First-principles data

formula	space group	system	functional	remark	result
otherwise bare InP(110)	-	reaction C(CH3)3* → H* + CH2C(CH3)2(g) (β-hydride elimination; the group's β H atom goes to a surface P atom that is bonded to its site) at two bonded surface atoms (In-C(CH3)3 and bare P), 1.47 nm² supercell	RPBE//r2SCAN+rVV10	not checked against measurements	reaction energy (to the separated products) 0.16 eV
In-Ga-Zn oxide (amorphous, 1:3:2 metal atomic ratio)	-	O atom (bonded to 3 Ga and 1 Zn at 1.94 to 2.09 Å), melt-quench model no. 6, without defects	r2SCAN with semicore states	such values missed their lab check; a learned potential made the glass; the sign means little, as η is near 1	quadrupole coupling C_Q of ¹⁷O -2.53 MHz
amorphous In-Zn oxide (In:Zn = 5:1)	-	In atom (bonded to 5 O; 3.84 Å from the defect) at interstitial H (charge -1; as a hydroxyl; nearest metals Zn at 2.5 Å, Zn at 2.7 Å, In at 2.8 Å, In at 2.8 Å and In at 2.9 Å)	r²SCAN	not checked against measurements; a learned potential made the glass; it may ionize in a larger cell; metals trap two of the electrons, and in HSE06 such forms are almost never as stable as charge +1; without the cell's charged background, about 0.2 eV higher per unit of positive charge; with the core hole its sign may differ	initial-state In 1s binding-energy shift (relative to its element's mean in the defect-free film) 0.15 eV; initial-state In 1s binding-energy shift (relative to the same atom without the defect) -0.07 eV
SiHCH₃* → CH₃* + SiH* on HfSi(210) (Si-term., b < c < a)	-	-	harmonic transition-state theory on optB88-vdW//rev-vdW-DF2	the same calculation in rev-vdW-DF2 missed its lab check on barriers	log10 of the forward rate constant in s⁻¹ (200 °C) 2.3; log10 of the forward rate constant in s⁻¹ (300 °C) 4.2; log10 of the forward rate constant in s⁻¹ (400 °C) 5.5; log10 of the backward rate constant in s⁻¹ (300 °C, per site at unit coverages) 11.8
cubic magnesium aluminum oxide	Fd-3m	spinel structure, uniaxial tension along [110], other stresses relaxed	r²SCAN	past the first instability in r2SCAN	transverse strain (perpendicular to the load and to [001], at 32.5% tensile strain) 0.3 %; transverse strain (perpendicular to the load and to [001], at 35% tensile strain) 0.2 %; transverse strain (perpendicular to the load and to [001], at 37.5% tensile strain) 0.2 %; transverse strain (perpendicular to the load and to [001], at 40% tensile strain) 0.2 %
Hf on Si's site near the interface of HfO2 on Si(001)	-	8.1 Å into the Si from interface 2, the lower (001) face of Si against HfO2, at a site bonded to 4 Si, Fermi level at the VBM of Si, against hcp Hf and Si	HSE	one site in one model; a hybrid's energy for a metal is a doubtful reference; not checked against measurements	formation energy (charge 0) 2.49 eV
sphalerite (zinc(II) sulfide)	-	substitutional Co on the Zn site, minimum-energy configuration at every charge state	DD-r2SCAN	not checked against measurements	relaxation volume (charge 0) -0.5 Å³; slope of the formation energy with tensile biaxial strain in the (001) plane (charge 0) 2 meV/%; slope of the formation energy with tensile strain under uniaxial stress along [110] (charge 0) 1 meV/%
tetragonal Al1 N2 Ti1	I4₁/amd	added Sb atom, ordered alloy, occupying one N site after displacing its N atom	r²SCAN	-	Bader charge of Sb -1.54 e; magnetic moment of Sb 0 μB; relaxation volume 35.4 Å³; shortest Sb-Al distance 2.34 Å; shortest Sb-Ti distance 2.38 Å; shortest Sb-N distance 2.88 Å
shorted thin-film capacitor of wurtzite-structured Al₀.₆₇Sc₀.₃₃N(0001) with Ti-terminated TiN(111) as top and bottom electrodes	-	8 cation planes thick, ordered alloy with zigzag chains of the rarer cation, rock-salt TiN strained to fit the film, single domain, with Ga in place of all the outermost cations at its top interface, at the top electrode	r2SCAN+rVV10	this method missed its lab check; the electrode is strained by up to 5.6%; an interface reacted; carriers spilled into the film in r2SCAN+rVV10, so barriers and fields reflect a pinned band edge, not the interface; includes any change in the interface's bonding	change in the electron barrier on polarization switching (pointing away from the electrode minus toward it) -1.37 eV; effective screening length -0.052 Å
V2AlC	P63/mmc	added Nb atom, having taken the site of one V, which it pushed off	r²SCAN	-	magnetic moment of Nb 0 μB; relaxation volume 20.9 Å³; shortest Nb-C distance 2.13 Å; shortest Nb-Al distance 2.72 Å
CdSe:Cl (wurtzite, P6₃mc) with Cl replacing 1.39% of the Se atoms (2.4×10²⁰ cm⁻³)	-	neutral dopants in a periodic supercell, lattice constants fixed at the undoped r2SCAN+rVV10 values, without SOC	LAK on r2SCAN geometries	the same calculation in HSE06 missed its lab check	calculated change in the band gap (undoped host with as many electrons in jellium) -0.001 eV; rise of the absorption edge (undoped host with as many electrons in jellium) 0.828 eV; optical effective mass (undoped host with as many electrons in jellium) 0.269 m_e; unscreened plasma energy (undoped host with as many electrons in jellium) 1.12 eV
monoclinic gallia	-	substitutional Li on the Ga site complexed with substitutional S on the O site, charge +1, spin 1/2, on the Ga site with 4 O at a mean 1.84 Å and the O site with 3 Ga at a mean 1.91 Å, about C1 symmetry, nucleus: S with 1 O at 1.59 Å, 1 Ga at 2.38 Å and 1 Li at 2.47 Å, part of the defect and with the most spin	HSE	this charge is never the stable one; the isotropic part lacks core polarization	principal ³³S hyperfine value (smallest in size) -36.8 MHz; principal ³³S hyperfine value (middle in size) -42.0 MHz; principal ³³S hyperfine value (largest in size) 181 MHz
amorphous In-Ga oxide (In:Ga = 1:2)	-	O atom (bonded to 3 In and 1 Ga; 2.56 Å from the defect) at an O vacancy (charge +2; the missing O was bonded to 1 In and 2 Ga; nearest metals Ga at 1.8 Å, In at 2.1 Å, Ga at 2.6 Å, Ga at 3.2 Å and In at 3.3 Å)	r²SCAN	not checked against measurements; a learned potential made the glass; includes a lasting rearrangement of the glass; without the cell's charged background, about 0.2 eV higher per unit of positive charge; with the core hole its sign may differ	initial-state O 1s binding-energy shift (relative to its element's mean in the defect-free film) -0.11 eV; initial-state O 1s binding-energy shift (relative to the same atom without the defect) 0.05 eV
Si₂Cl₆ adsorbate on a bare m-HfO₂(001) slab	-	non-dissociative adsorption, θ = 0.95 nm⁻²	ωB97M-V//r2SCAN+rVV10	not checked against measurements; the surface is metastable, as it has a lower form; at best metastable, as a reacted form is lower in r2SCAN+rVV10	adsorption energy (negative if bound) -3.33 eV
3C-gallium(III) phosphide	-	substitutional N on the P site complexed with substitutional O on the P site, charge state -1	r²SCAN	such values missed their lab check, which had only other elements; one k-point can split like atoms by about 0.3 eV	initial-state P 2p binding-energy shift from the perfect crystal (one atom 4.6 Å from the defect's centre) -0.73 eV; initial-state P 2p binding-energy shift from the perfect crystal (one atom 4.9 Å from the defect's centre, the lower in value of 2 sorts there) -0.34 eV; initial-state P 2p binding-energy shift from the perfect crystal (one atom 4.9 Å from the defect's centre, the higher in value of 2 sorts there) -0.20 eV; initial-state P 2p binding-energy shift from the perfect crystal (one atom 5.1 Å from the defect's centre) -0.20 eV; initial-state Ga 2p binding-energy shift from the perfect crystal (one atom 5.2 Å from the defect's centre) -0.42 eV; initial-state Ga 2p binding-energy shift from the perfect crystal (one atom 5.3 Å from the defect's centre) -0.41 eV
α-gallium(III) nitride	-	substitutional Cd on the Ga site complexed with substitutional Zn on the Ga site, charge 0, spin 1, about C1 symmetry, nucleus: N with 2 Ga at 1.91 to 1.93 Å, 1 Zn at 2.02 Å and 1 Cd at 2.17 Å, with the most spin	HSE	-	net p spin on the atom (in its PAW sphere) 0.393 electrons
zinc-blende SiGe	F-43m	interstitial H next to interstitial O, an ordered alloy, net spin 0 μB at charge +1 and 1 μB at charge 0, in a metastable form at charge +1	HSE	one charge is never the lowest (negative U); such values missed their lab check	emission width at 0 K (electron capture at charge +1) 0.08 eV
the reaction IrCl(CO)3* + B* → Ir(CO)3* + BCl* on Ir(111) precovered with 21.3 B per nm²	-	1.03 nm² cell	rev-vdW-DF2	the search may have missed a lower arrangement of the layer	Ir-Cl distance in the transition state (breaking bond) 2.68 Å; Cl-B distance in the transition state (forming bond) 2.42 Å; magnitude of the transition state's imaginary frequency (rigid slab) 197 cm-1; net Bader charge on the adsorbate in the transition state 0.04 e; zero-point correction to the forward barrier -0.07 eV
(101)-oriented α-cristobalite SiO₂ with a single-silanol surface concentration of 4.9 × 10¹⁴ cm⁻²	-	O atom (in C10H24N3O3W; bonded to 2 O) of the adsorbed product of the step O-W(NtBu)2(NMe2)* + O3 → O-W(NtBu)2(NMeCH2-OOOH)* (earlier: W(NtBu)2(NMe2)2 binds at O-H and loses NMe2 as HNMe2), areal coverage of 0.61 per square nanometer	r2SCAN on r2SCAN+rVV10 geometries	the product may have lower forms; less sure, as electrons probably drifted into a level that the hole pulls down	Bader charge of O (with the core hole, counting its charge) 0.03 e; adsorbate's gain of Bader electrons with the core hole (which overstates the charge transfer) 0.15
gaseous CF3OCH3	-	name: methyl trifluoromethyl ether	G0W0@ωB97X-D3(BJ)//ωB97X-D3(BJ)	not checked against measurements	binding energy of occupied level 15 (counted from the highest, with levels of like energy grouped) 41.5 eV
diamond cubic silicon	-	Si self-interstitial, total magnetic moment 1 μB for q = +1 and 0 μB for q = 0, metastable configuration at q = +1	DD-r2SCAN	one charge is never the lowest (negative U); one vibration describes it poorly; from an extrapolated curve; such barriers missed their lab check, and real ones can be far lower	classical capture barrier from the configuration-coordinate curves (hole capture at charge 0) 0.00 eV
gas-phase dissociative electron attachment e⁻ + SeH(hmds) → Se(hmds)⁻ + H	-	hmds: bis(trimethylsilyl)amido	PBE0-D3(BJ)//ωB97X-D3(BJ)	not checked against measurements	thermochemical threshold energy at 0 K 0.89 eV
aqueous cleavage of the Si-O bond of Si(OH)-O at a corner of the cube Si8O12, whose other corners bear H (a cluster model of SiO2) by acid hydrolysis with H3O⁺	-	with 3 extra explicit water molecules and 1 M etchant, via an associative route	ωB97M-V/SMD//B3LYP-D4	this method missed its lab check; probably too high, as the hydronium must stay beside the bond	Gibbs energy barrier at 25 °C (largest rise from the reactants or any minimum reached first) 98.2 kJ/mol; log10 of the Eyring rate per bond in s⁻¹ (25 °C, 1 mol/L of etchant) -4.4; log10 of the second-order Eyring rate constant per bond in L mol⁻¹ s⁻¹ (25 °C, dilute limit) -4.4
the gas-phase ligand exchange Sn(CH3)4 + BH3 → SnH(CH3)3 + BH2CH3	-	-	ωB97X-D3(BJ)	-	Sn-C distance (reacting bond in the first reactant) 2.14 Å; Sn-C Mayer bond order (reacting bond in the first reactant) 1.02; Hirshfeld charge on the Sn in the first reactant 0.52 e; B-H distance (reacting bond in the second reactant) 1.20 Å; B-H Mayer bond order (reacting bond in the second reactant) 0.98; Hirshfeld charge on the B in the second reactant 0.18 e
zircon-type ZrSiO₄	-	substitutional P on the Si site complexed with a missing Zr atom, charge 0, spin 1/2, about C1 symmetry, nucleus: O with 1 Si at 1.61 Å and 2 Zr at 2.15 to 2.28 Å, 2.75 Å from the atom with the most spin	r2SCAN on HSE06 geometries	this charge is never the stable one	quadrupole coupling eQVzz/h of ¹⁷O -2.46 MHz; net spin on the atom (in its Voronoi cell) 0.030 electrons
Ag interstitial in a-Zn₂SiO₄	-	q = +1, mean over supercells	HSE06 on r2SCAN geometries	not checked against measurements; a learned potential made the glass	barrier to migrate 10 Å from its lowest site 1.88 eV
C_O + H near the interface of amorphous SiO₂ on amorphous InGaZnO₄	-	z = 1.2 Å into amorphous SiO₂, with z = 0 at interface 1	HSE	one site in one model; includes a wider rearrangement of the stack; an unsure charge correction; the passivant doesn't stay bonded at the defect; not checked against measurements	binding energy (positive if bound) relative to interstitial H 4.1 Å into the amorphous SiO2 (Fermi level at mid-gap of amorphous InGaZnO4) 0.30 eV
fluorinated bixbyite In2O3(111), with 3.4 F per nm²	-	reaction In(NH2)* + 2 F* → In vacancy + InF2(NH2)(g) at a top In atom (originally bonded to 3 O and 3 F), 1.78 nm² cell	rev-vdW-DF2//r2SCAN+rVV10	not checked against measurements	desorption energy of the etch product 5.32 eV
WO₂F₄³⁻ ion in water solution	-	distorted octahedron, spin multiplicity 2	ωB97M-V/SMD//B3LYP-D4 with no outer waters	-	HOMO energy -5.626 eV; LUMO energy (may be a diffuse state) 1.236 eV; continuum solvation energy -1920.0 kJ/mol; dipole moment (about the center of mass) 0.42 D
6L WS₂ with AbA-BcB-CaC-AbA-CaC-BcB stacking	-	stacking sequence read from the bottom up, capital letters denote anions	r2SCAN+rVV10	not checked against measurements	interlayer binding energy (per interface) 22.40 meV/Å²
HfF4(-111)	-	reaction Hf* + 4 F* + 2 H2(g) → Hf vacancy + HfH2F2(g) + 2 HF(g) at a top Hf atom (originally bonded to 6 F), 1.78 nm² cell	r2SCAN+rVV10	this method missed its lab check on which materials etch	overall reaction energy per atom removed 7.47 eV
hydroxylated α-phase Al₂O₃(0001) at 15.3 bridging OH per nm²	-	reaction O-H* + Ge2H6 → O-GeH3* + GeH4 (first ligand exchange; GeH3 = germyl), cell area 1.37 nm²	transition-state theory on RPBE//r2SCAN+rVV10	r2SCAN+rVV10 missed its lab check on barriers	log10 of the rate of crossing the barrier in s⁻¹ (from the gas at 1 Torr, per free site, 100 °C) -31.2; log10 of the rate of crossing the barrier in s⁻¹ (from the gas at 1 Torr, per free site, 200 °C) -24.3; log10 of the rate of crossing the barrier in s⁻¹ (from the gas at 1 Torr, per free site, 300 °C) -19.8; log10 of the rate of crossing the barrier in s⁻¹ (from the gas at 1 Torr, per free site, 400 °C) -16.6